First-principles data

Ti at the Cu(111)/Ti-terminated TiN(111) coincidence interface, energetically preferred site, 0.66 nm² of interface per solute atom, 4:3 surface cells matched at 30°, mismatch strain of -2.4% and -2.4% taken up by TiN by r²SCAN (remark: an idealized interface, with no sites tried inside the TiN) -> distance from the Ti solute to the nearest Cu atom 2.51 Å, d$_{min}$(Ti-Ti) at the solute 2.51 Å, net atomic charge of the Ti solute (Bader) 1.10 e, Hirshfeld-projected local moment on the Ti impurity atom 0.54 μ_B, volume of the Voronoi polyhedron around the Ti solute 13.1 Å³
O$_{2}$ molecule at an interstitial site in amorphous InGaZnO with an In:Ga:Zn ratio of 3:2:1, next to a cavity, relaxed structure at charge 0: triplet O$_{2}$ bound to In through one O at 2.63 Å, second O not metal-bound by HISS (remark: a learned potential made the glass; not checked against measurements, and a related check on crystals missed; one site in one model) -> (0/2-) CTL below the CBM 1.10 eV, (0/1-) CTL below the CBM 1.61 eV, (1-/2-) CTL below the CBM 0.58 eV
As-doped Si$_{3}$Ge (P-4m2, 0.694% of Si sites substituted, 2.5×10²⁰ cm⁻³), ordered alloy, periodic array of neutral dopants, site beside 2 Si and 2 Ge, at the undoped r2SCAN lattice, site symmetry mm2, no spin-orbit coupling by TASK on r2SCAN geometries (remark: the same calculation in HSE06 missed its lab check; another form is close in energy, and other methods may prefer it) -> computed band gap change of the undoped host at the same electron concentration in a jellium background -0.010 eV
amorphous InGaZnO4 of low density (5.24 g/cm³), O atom (neighbours Ga at 1.86 Å (which has 3 O), In at 2.12 Å (5 O), In at 2.19 Å (5 O); 3.13 Å from the defect) at an O vacancy (charge 0; the missing O was bonded to 1 In, 1 Ga and 2 Zn; nearest metals Ga at 1.5 Å, In at 1.9 Å, Zn at 2.4 Å, Zn at 2.5 Å and Zn at 3.6 Å) by r²SCAN (remark: such values missed their lab check; a learned potential made the glass) -> ¹⁷O quadrupole coupling constant (C_Q) 5.51 MHz, EFG tensor asymmetry 0.36
gaseous SnH2(OMe2), name: (dimethyl ether)dihydridotin by binary-encounter-Bethe (BEB) theory on Hartree-Fock orbitals with an ωB97M-V threshold (remark: not checked against measurements) -> ionization rate constant K$_{iz}$ for Maxwellian electrons at T$_{e}$ = 2 eV 9.9e-16 m³/s, ionization rate constant K$_{iz}$ for Maxwellian electrons at T$_{e}$ = 3 eV 5.4e-15 m³/s, ionization rate constant K$_{iz}$ for Maxwellian electrons at T$_{e}$ = 5 eV 2.5e-14 m³/s, ionization rate constant K$_{iz}$ for Maxwellian electrons at T$_{e}$ = 10 eV 1e-13 m³/s
gaseous MoCl2(OEt), name: dichloro(ethoxo)molybdenum by ωB97X-D3(BJ) -> Hirshfeld atomic charge of Mo 0.60 e, Hirshfeld net atomic charge on each chlorine -0.25 e, Hirshfeld fragment charge of the ethoxido ligand -0.11 e, spin population (Hirshfeld) of the molybdenum atom 2.65, Hirshfeld spin density on each chlorine atom 0.11, Hirshfeld spin population on the ethoxy ligand 0.12
WC (space group P-6m2), interstitial O, most stable site, O next to 3 W and 6 C by r²SCAN (remark: rough, from a coarse k-mesh) -> relaxation volume ΔV$_{rel}$ 9.5 Å³
elementary step cyclo[C(CCH$_{2}$)CCHCHCH]* → cyclo[C(CCH)CCHCHCH]* + H* on the Al/Ni-terminated NiAl(110) surface by rev-vdW-DF2 (remark: this method missed its lab check) -> forward barrier E$_{a}$,fwd, referenced to the adsorbed reactant 1.01 eV
gas-phase dissociative ionization e⁻ + AlMe2(O2CH) → AlMe(O2CH)⁺ + CH3 + 2 e⁻ by B2GP-PLYP-D3(BJ)//ωB97X-D3(BJ) (remark: not checked against measurements) -> thermochemical onset at 0 K 9.91 eV
Zr substituting for Mo adjacent to V_Se in free-standing monolayer 2H-MoSe$_{2}$ by dielectric-dependent range-separated hybrid r2SCAN -> stable defect charge q (E$_{F}$ = midgap) -1 e, most positive stable charge state 1 e, stable charge state, min. -2 e
thermal ALD of Ru on Ru(0001) from Ru(Me-amd)2(CO)2, then O2, then H2, doses: 10 Pa for 2 s then 100 Pa for 10 s then 100 Pa for 10 s, with 5 s purges, Me-amd: N,N'-dimethylacetamidinate by a mean-field microkinetic model on RPBE//rev-vdW-DF2 (worse than guessing on published processes) (remark: this model missed its lab check; the model has no sink for the precursor's carbon, so any that stays limits growth; no growth of Ru; that may be false, as this functional puts deposition too far uphill) -> net number of Ru atoms deposited per unit area per cycle at 200 °C 0.00 atoms/nm², net number of Ru atoms deposited per unit area per cycle at 300 °C 0.00 atoms/nm²
amorphous indium gallium oxide with an atomic In:Ga ratio of 3:1, O atom (bonded to 2 In and 1 Ga; 3.31 Å from the defect) at an O vacancy (charge +2; the missing O was bonded to 1 In and 2 Ga; nearest metals Ga at 2.1 Å, In at 2.3 Å, Ga at 2.8 Å, In at 3.4 Å and Ga at 3.4 Å) by HSE06 on r2SCAN geometries (remark: such values missed their lab check; a learned potential made the glass; includes a lasting rearrangement of the glass) -> ¹⁷O quadrupole coupling constant (C_Q) 5.16 MHz
Si on the Al site at the 180° domain boundary on the (21$\bar{3}$0) plane in wurtzite AlN, IDB* model, kink interval 2½ cells, step mechanism: kink motion, charge: +1, wall area per defect: 123 Å² by r2SCAN on r2SCAN+rVV10 geometries (remark: not checked against measurements; uncorrected for its images' field, which can attract the wall) -> E$_{bind}$ (defect–wall, positive when attractive) 0.097 eV, absolute value of the defect energy difference between the two domains 0.000 eV
gas-phase reaction SiPh(OMe)3 → SiHPh(OMe)2 + HCHO by transition-state theory on ωB97M(2)//PBE0-D3(BJ) (remark: not checked against measurements) -> log10 of the first-order rate coefficient at the high-pressure limit, in s⁻¹, at 200 °C -22.0, log10 of the first-order rate coefficient at the high-pressure limit, in s⁻¹, at 300 °C -15.9, log10 of the first-order rate coefficient at the high-pressure limit, in s⁻¹, at 400 °C -11.6
gaseous CrO2F2, name: difluorodioxochromium by ωB97M-V//ωB97X-D3(BJ) -> chromium 3d content of the orbital containing the added electron in the relaxed negative ion 60 %, oxygen 2p content of the orbital containing the added electron in the relaxed negative ion 18 %, fluorine 2p content of the orbital containing the added electron in the relaxed negative ion 14 %, excess-electron orbital weight outside the occupied free-atom shells (relaxed anion) 7 %, RMS radius of the excess-electron orbital in the relaxed anion 1.2 Å
H$_{2}$O adsorbed on Br-terminated Si(100)-(2×1) with one Br per dimer atom, molecular adsorption, coverage 0.85 nm⁻² by RPA+rSE@PBEsol//r2SCAN+rVV10 (remark: not checked against measurements) -> binding energy to the surface (negative if bound) -0.36 eV
shorted MIM structure with TiC(001) plates and a (001)-oriented P4mm KNbO$_{3}$ insulator, 16 cation planes thick, ending in NbO2 below and KO above, rock-salt TiC strained to fit the film, abrupt single-domain model, polarized toward the top interface, planes counted from the interface that the polarization points away from by r2SCAN+rVV10 (remark: not checked against measurements; the electrode is strained by up to 8.1%) -> polar cation–anion offset (out of plane, cation plane no. 7) 0.11 Å, polar cation–anion offset (out of plane, cation plane no. 8) 0.07 Å, polar cation–anion offset (out of plane, cation plane no. 9) 0.11 Å, polar cation–anion offset (out of plane, cation plane no. 10) 0.07 Å, polar cation–anion offset (out of plane, cation plane no. 11) 0.10 Å, polar cation–anion offset (out of plane, cation plane no. 12) 0.05 Å
ordered Hf$_{0.5}$Zr$_{0.5}$O$_{2}$ (space group No. 65), Br dopant on an O site (Br$_{\mathrm{O}}$), 4g site, 1 × Hf + 2 × Zr at avg. 2.10 Å by HSE (remark: a lower state may be missing; a charge may not be stable; this method missed its lab check on levels) -> photoluminescence linewidth at 300 K for recombination of a valence-band hole with the defect in charge state 0 0.58 eV
TaC(001)/monoclinic HfO$_{2}$(001)/TaC(001), O atom (bonded to 2 Hf at 1.92 to 1.96 Å with an angle of 110°; 2.4 Å into the monoclinic HfO2(001) from the electrode's outer plane) in a stack by LAK ΔSCF on r2SCAN geometries (remark: atoms' shifts narrowly missed their lab check; one small model of the interface; the shift's zero is unsure by a few tenths of an eV) -> O 1s peak shift towards higher binding energy from the average position in monoclinic HfO$_{2}$(001) at 3 to 5.5 Å from the metal surface -0.92 eV
CH$_{3}$NC(CH$_{3}$)NCH adsorbed on the Co/Si-terminated CoSi(100) surface by optB88-vdW//rev-vdW-DF2 (remark: the same calculation in rev-vdW-DF2 missed its lab check) -> formation energy taking CH$_{4}$(g), NH$_{3}$(g) and H$_{2}$(g) as reference states 3.62 eV
aqueous conversion of [Ni(HO2)2(H2O)4] (octahedral, triplet, ligand bound by 2 O, protonated at O ×2) to [Ni(HO2)(H2O2)(OH)(H2O)3] (octahedral, triplet, ligand bound by 2 OH, protonated at O and coordinated O ×2), balanced by liquid water; ligand, in any protonation state: peroxide by PBE0-D3(BJ)/SMD//B3LYP-D4 with no outer waters (remark: not checked against measurements) -> standard Gibbs free energy change at 25 °C 2.0 kJ/mol
RhF⁻ + O dissociation channel of electron attachment to an isolated RhOF molecule by r2SCAN-D4//ωB97X-D3(BJ) (remark: not checked against measurements; a ground state's spin is unsure; an electronic state is unsure) -> thermochemical onset at 0 K 3.10 eV
BH$_{2}$Cl on Mo(321) by rev-vdW-DF2 (remark: this method missed its lab check; some starts fell apart, so it may be short-lived) -> ΔE$_{ads}$ (negative for stable adsorption) -2.67 eV, formation energy taking BH$_{3}$(g), HCl(g) and H$_{2}$(g) as reference states -3.62 eV
α-cristobalite SiO$_{2}$(101) with 4.9 Q3 silanols (single Si-OH) per nm², reaction O-SiMe2(NMe2)* + O3 → O-SiMe(NMe2)(CH2-OOOH)* (oxidant's insertion; following O-H* + SiMe2(NMe2)2 → O-SiMe2(NMe2)* + HNMe2; the grafted Si is bonded to one O of the surface), slab model with a 1.63 nm² lateral cell by transition-state theory on rev-vdW-DF2//r2SCAN+rVV10 (remark: not checked against measurements; an electron probably moves on adsorption; one determinant describes ozone poorly; the surface has already gained unpaired spins) -> log₁₀ of the first-order rate constant for reaction from the adsorbed state, in s⁻¹, at 100 °C 1.3, log₁₀ of the first-order rate constant for reaction from the adsorbed state, in s⁻¹, at 200 °C 3.9, log₁₀ of the first-order rate constant for reaction from the adsorbed state, in s⁻¹, at 300 °C 5.6, log₁₀ of the first-order rate constant for reaction from the adsorbed state, in s⁻¹, at 400 °C 6.8